AM05 run on MnNi5P in P4/mmm, No. 123 finished: calculated energy band gap = 0.00 eV
vdW-DF3-opt1 run on AlCu2Ta in Cmmm, No. 65 finished: calculated energy band gap = 0.00 eV